Compound	Case	Theory	Remark	κ$_{lat}$ at 300 K with the defects modeled as pure mass disorder [W m-1 K-1]
4H-SiC	strontium on the silicon site ($\mathrm{Sr_{Si}}$), 4H polytype, quasicubic silicon site, -2 charge state, defect density 1 × 10²⁰ cm⁻³, without phonon-electron scattering, orientational average	r²SCAN + T-matrix and Boltzmann transport	this method missed its lab check on dopants that give free carriers; may not be converged in the phonon mesh	203